DFT results

compound & system & theory & remark & result \\
\hline
Cl-covered Si(001)-2×1 with rebonded SB steps & reaction PH3(g) + Cl* → PH2* + HCl(g) (exchange with a surface group; the two bonds swap partners) at a surface Si atom that is rebonded to a step, 4.73 nm² cell & ωB97M-V//r2SCAN+rVV10 with a CCSD(T) cluster correction & not checked against measurements; a higher saddle may lie on the way; the saddle covers only a later part of the step & transition-state energy relative to the adsorbed state 1.20 eV; E$_{TS}$ − E(separated reactants) 0.84 eV; reverse activation barrier measured from the adsorbed final state 0.30 eV \\
hydroxylated α-Al$_{2}$O$_{3}$(0001) with 15.3 bridging OH/nm² & reaction O-H* + (O)2MoCl3* → (O)3MoCl2* + HCl (later ligand exchange; following O-H* + MoCl5 → O-MoCl4* + HCl and then O-H* + O-MoCl4* → (O)2MoCl3* + HCl; the grafted Mo is bonded to two O and one OH of the surface), surface cell area 1.37 nm² & RPBE//r2SCAN+rVV10 & r2SCAN+rVV10 missed its lab check on barriers; a higher saddle may lie on the way & activation energy referenced to an intermediate 0.70 eV; reverse barrier relative to an intermediate state 0.49 eV; overall reaction barrier, maximum energy rise from any state to a subsequent state, including product desorption 0.70 eV \\
amorphous Si$_{3}$N$_{4}$ with NH$_{2}$ and NH surface densities of 4.3 and 4.3 nm⁻² & etch step (*N)3SiF + HF(g) + H2O(g) → (*N)2SiF2 + *NH + H2O(g) (HF breaking the Si-N back bond, with H2O as the proton's relay), Si center, neighbors before reaction F (1.61 Å), N (1.74 Å), N (1.74 Å) and N (1.75 Å), scission of the 1.74 Å bond, 1.16 nm² cell & RPBE//r2SCAN+rVV10 & r2SCAN+rVV10 missed its lab check on barriers; a lower path may exist; its edge-sharing tetrahedra may be unusually reactive; one patch of a glass that a learned potential made; one site of one small amorphous model; the surface is metastable, as it has a lower form & intrinsic activation barrier (referenced to the adsorbed reactants) 1.96 eV; energy of the transition state with respect to the infinitely separated reactants 1.37 eV; E(TS) − E(adsorbed products) 2.24 eV \\
clean anatase TiO$_{2}$(101) & etch step Cl2(g) → Cl (on 1 O) + Cl (on 1 Ti) (Cl2 breaking its Cl-Cl bond), surface unit cell of 1.16 nm² & HSE06-D3(BJ)//r2SCAN+rVV10 & not checked against measurements & ΔE‡ relative to the adsorbed state 0.89 eV; E$_{TS}$ − E$_{separated}$ reactants 0.43 eV; reverse activation energy 0.53 eV; max_(i<j) (E$_{j}$ − E$_{i}$) along the reaction path 0.89 eV \\
hydroxylated m-ZrO$_{2}$($\bar{1}$11) surface (4.5 bridging OH/nm²) & reaction O-H* + MoCp2H2 → O-MoH2(C5H5)* + CpH (MoCp2H2 = bis(cyclopentadienyl)dihydridomolybdenum), 1.33 nm² surface unit cell & optB88-vdW//r2SCAN+rVV10 & r2SCAN+rVV10 missed its lab check on barriers; includes a rearrangement of the surface & ΔE‡ (from the adsorbed state) 1.51 eV \\
methylated amorphous SiO$_{2}$ with 2.8 × 10¹⁴ Si-CH$_{3}$/cm² and 1.4 × 10¹⁴ OH/cm² (SiOCH model) & reaction O-H* + Si3H8 → O-SiH(SiH3)2* + H2, 1.45 nm² surface unit cell & ωB97M-V//r2SCAN+rVV10 & r2SCAN+rVV10 missed its lab check on barriers; one patch of a glass that a learned potential made; the slab may have a lower form & ΔE‡ (from the adsorbed state) 1.76 eV; energy of the transition state with respect to the separated reactants 1.19 eV \\
fluorinated wurtzite ZnO (10$\bar{1}$0) surface with an F coverage of 11.9 nm⁻² & ligand transfer F* + AlH(CH3)2 → H* + AlF(CH3)2, which hands H to a top Zn atom (originally bonded to 4 F and 1 O), surface unit cell of 1.34 nm² & RPBE//r2SCAN+rVV10 & r2SCAN+rVV10 missed its lab check on barriers; a lower path may exist; the surface is metastable, as it has a lower form & ΔE‡ relative to the adsorbed state 0.36 eV; E$_{TS}$ − E$_{separated}$ reactants -0.59 eV; reverse reaction barrier with the products still adsorbed 1.02 eV; overall activation energy with desorption included, taken as the largest climb from any state to a later one 0.64 eV \\
slab of Ge(111) whose top-layer atoms are each capped with one H & etch step (*Ge)SiI3 + I2(g) → *GeI + SiI4(g) (I2 breaking the last Si-Ge back bond), 1.25 nm² supercell & HSE06-D3(BJ)//r2SCAN+rVV10 & r2SCAN+rVV10 missed its lab check on barriers; a lower path may exist & intrinsic activation barrier (referenced to the adsorbed reactants) 1.81 eV; energy of the transition state with respect to the infinitely separated reactants 1.11 eV; E(TS) − E(adsorbed products) 2.82 eV; effective barrier (largest energy rise from an earlier to a later state along the pathway, including desorption) 1.81 eV \\